Computed values

According to r²SCAN+rVV10, rhombohedral calcium mercury bromide Ca₃HgBr₈ (R3̄m, no. 166) has a m_e* in the ab plane of 0.39 mₑ and a m_e* along c of 0.54 mₑ.

At the HSE06 level, monoclinic thallium indium oxide Tl₃InO₃ (P2₁/m, no. 11) shows a calculated electronic band gap of 1.45 eV.

According to r2SCAN, monoclinic potassium uranium nitride K₂U₃N₆ (C2/m, no. 12) has an occupation n_3p per K atom of 6.0, a K 3p-band center vs. VBM (occupied states) of -14.92 eV, an occupation n_6d per U atom of 1.8, a U 6d-band center vs. VBM (occupied states) of -3.58 eV, an occupation n_5f per U atom of 2.6 and a U 5f-band center vs. VBM (occupied states) of -1.81 eV.

According to r²SCAN with spin–orbit coupling, triclinic C₁₂H₁₁NO₇ (P1̄, no. 2) has a SOC-induced valence-band spin splitting of 0.00 meV, a valence-band spin-splitting coefficient α of 0.00 eV Å, a conduction-band spin splitting of 0.00 meV and a spin-splitting strength α in the conduction band of 0.00 eV Å.

According to r2SCAN, EuB2S4 (P21/c) has a stiffness matrix element C11 of 91.3 GPa, a stiffness matrix element C12 of 33.5 GPa, a stiffness matrix element C13 of 31.1 GPa, a stiffness matrix element C22 of 111 GPa, a stiffness matrix element C23 of 31.1 GPa and a stiffness matrix element C33 of 92.5 GPa.

According to r²SCAN+rVV10 shifted to the HSE06 gap, monoclinic C₆H₆Br₂Cl₂CuN₄ (P2₁/c, no. 14) has a threshold energy for direct absorption of 1 per micrometer of 3.20 eV, a calculated absorption onset energy minus bandgap of 0.21 eV, a threshold energy for direct absorption of 10 per micrometer of 4.89 eV, a 589 nm absorption coefficient due to k-conserving transitions of 0.00 per μm and an ideal solar cell efficiency for a 0.5 μm thick absorber with direct absorption only of 1.9 %.

According to r2SCAN, Na2CrPuSe4 (P2/m) has an abs(m_spin) on Cr (SOC) of 3.20 Bohr magnetons, an abs(m_spin) on Pu (SOC) of 4.53 Bohr magnetons and a spin contribution to the total magnetic moment with SOC of 7.85 μB per formula unit.

According to r²SCAN+rVV10, tetragonal Ba₈Bi₄OF₂ (I4/mmm, no. 139) has a calculated electronic band gap of 0.52 eV.